Computed values

crystal, space group, system, method, calculated band gap [eV]
GaAl6Sb7, I-4m2, -, PBE, 1.0
CuAu-ordered GaAlN2, P-4m2, -1% biaxial strain in the (001) plane, RPBE, 2.6
Ni3Pt, P-6m2, on the lattice of Ni3Fe, PBE, 0.0
W3MoTe8, P-6m2, -, HSE06@PBE, 1.1
LaBiAl2O6, I-42m, -, LDA, 2.3
O2-type LiCoO2, -, -, HSE06, 4.2
GeS, -, "freestanding sheet, on the lattice of GeSe", LDA, 1.5
W3SiC4, P-43m, on the lattice of Sn3SiC4, PBEsol, 0.0